First-principles data

At the PBE+D3 level, 3C-SiC in F-43m shows a relative energy E_rel (reference: R3m structure) of -1.06 meV per atom.